Calculated properties

compound	symmetry	system	method	remark	result
decomposition of surface-bound SiH4 to surface-bound SiH3 and H on Ru(0001) with 6.9 coadsorbed Cl atoms per nm²	-	surface cell area 1.02 nm²	harmonic transition-state theory on RPBE//rev-vdW-DF2	any barrier to entering the layer is left out	log10 of the reaction probability per collision from the gas (300 °C, if the layer doesn't block it) -4.4
clean (-111)-oriented monoclinic HfO2 surface	-	surface O atom (bonded to 3 Hf, and to Si of the adsorbate; 0.5 Å below the adsorbate-free surface's top heavy atom) beside intact adsorbed Si(OEt)4, coverage 0.76 × 10¹⁴ cm⁻²	r2SCAN ΔSCF on r2SCAN+rVV10 geometries	its lab check passed, but had no case like this	core-level O 1s binding energy (from the vacuum level of the adsorbate-free surface, calibrated to one measured line) 536.25 eV; core-level O 1s binding-energy shift (relative to the substrate's own line) 0.76 eV; initial-state part of the O 1s shift (relative to the substrate's own line) 0.26 eV; final-state (screening) part of the O 1s shift (relative to the substrate's own line) 0.50 eV
glassy SiO_x at x = 1.75 (Si40O70 structural model)	-	one He atom, at rest in the lowest-energy site of one cell, centered 3.12 Å from the nearest atom of the pristine glass, shortest contact He–O 3.12 Å	r2SCAN+rVV10	the glass is a bond-switching model; a structure isn't fully relaxed	harmonic wavenumber of the guest with the glass held still (highest mode) 80 cm-1
w-aluminium nitride	-	native N interstitial complexed with a native N interstitial, charge +1, spin 1/2, about C1 symmetry, nucleus: N with 1 N at 1.39 Å and 3 Al at 1.88 to 1.97 Å, 2.38 Å from the atom with the most spin	hybrid DFT (HSE06)	-	net p spin on the atom (in its PAW sphere) 0.031 electrons
a shorted capacitor of polar (Pca21) Hf0.5Zr0.5O2 (111) between Rh(111) electrodes	-	6 cation planes thick, ordered alloy, fcc Rh strained to fit the film, abrupt single-domain model, polarization counted from cubic fluorite, with 1/2 F added for each outermost cation at its top interface, polarized toward the top interface, at the interface that the polarization points away from	r2SCAN+rVV10	not checked against measurements; the film became distorted at an interface	areal density of contacts from the film's Hf to the electrode's Rh 15.5 per nm²; shortest length of contacts from the film's Hf to the electrode's Rh 2.95 Å; mean length of contacts from the film's Hf to the electrode's Rh 3.40 Å
reaction SiF3-OHf(OH)3 + H2O (aqueous Si–O cleavage, Hf silicate cluster model)	-	microsolvated by 3 additional waters, in pure water, associative channel, not the lowest located	LC-ωPBE-D3(BJ)/SMD//B3LYP-D4	this method missed its lab check; the metal has fewer neighbors than in many solids, so may react far more easily than its film; the metal may hold too few waters; forms with a further bridge, which can be much lower, were left out	Gibbs energy barrier at 25 °C (largest rise from the reactants or any minimum reached first) 52.5 kJ/mol
bare Ir(111)	-	band of the symmetric C-H stretch of CH3 bonded to Ir (one mode per cell) at the reacting site before the step Me* → CH2* + H* (earlier: Me is adsorbed alone), 1.0 nm² cell	DFT-PBEsol	-	mean length of the stretching bonds 1.102 Å
hydroxylated (-111) surface of monoclinic ZrO2 with 4.5 bridging OH groups per nm²	-	F atom (bonded to S; one of 5 alike) of intact adsorbed SF6, coverage 0.75 × 10¹⁴ cm⁻²	HSE06 ΔSCF on r2SCAN+rVV10 geometries	not checked against measurements; less sure, as electrons probably drifted into a level that the hole pulls down	core-level F 1s binding-energy shift (relative to F bonded to S in gaseous SF6) -0.90 eV
aq. H2O2 oxidation of In(OH)2(H2O)-PH2 (In-P bond, InP cluster model)	-	reactants plus 2 explicit H2O, etchant conc. 1 M, multistep oxidative route	ωB97M-V/C-PCM//B3LYP-D4	this method missed its lab check; probably too high, as this functional overestimates saddles with a long O-O bond; includes the metal's uptake of water; the metal may hold too few waters	Gibbs energy of the first transition state relative to the separated reactants (P-O forms, O-O breaks and H transfer, 25 °C) 103.4 kJ/mol
α-cristobalite SiO2(101) with 4.9 Si-CH3 per nm²	-	etch step (*O)3Si(CH3) + HF(g) + NH3(g) → (*O)2SiF(CH3) + *OH + NH3(g) (HF breaking the Si-O back bond, with NH3 as the proton's relay), 1.63 nm² cell	transition-state theory on r2SCAN+rVV10	this method missed its lab check on barriers; the saddle may be that of another motion	log10 of the rate constant of crossing the barrier in s⁻¹ (from the adsorbed state, 25 °C) -8.4; log10 of the rate constant of crossing the barrier in s⁻¹ (from the adsorbed state, 250 °C) -0.2; log10 of the rate constant of crossing the barrier in s⁻¹ (from the adsorbed state, 600 °C) 4.2
titanium(III) nitride (TiN)	Fm-3m, cubic	freestanding [111]-oriented nanowire, 0.63 nm in diameter,, 24 atoms/cell, cell formula Ti12N12	RPBE on rescaled r2SCAN geometries	-	density of states at the Fermi level 0.348 states/(eV atom)
Ga-Zn-O in the amorphous phase (Ga:Zn at. ratio 1:5)	-	O atom (bonded to 3 Zn; 3.59 Å from the defect) at interstitial H (charge -1; as a hydroxyl; nearest metals Zn at 2.5 Å, Zn at 2.5 Å, Zn at 3.3 Å, Zn at 3.4 Å and Zn at 3.6 Å)	DFT (r2SCAN)	not checked against measurements; a learned potential made the glass; it may ionize in a larger cell; metals trap two of the electrons, and in HSE06 such forms are almost never as stable as charge +1; without the cell's charged background, about 0.2 eV higher per unit of positive charge; with the core hole its sign may differ	initial-state O 1s binding-energy shift (relative to its element's mean in the defect-free film) -0.49 eV; initial-state O 1s binding-energy shift (relative to the same atom without the defect) 0.05 eV